HSE06 hybrid DFT run on Pt12NbTa3 in Fmm2 (remark: doubtful: it includes the strain energy of another functional's geometry) finished: energy of mixing from TaPt3 and NbPt3 in the Pmmn structure = -0.113 meV/atom
HSE06 hybrid DFT run on Pt6NbTa in Pmm2 (remark: doubtful: it includes the strain energy of another functional's geometry) finished: energy of mixing from TaPt3 and NbPt3 in the Pmmn structure = -0.046 meV/atom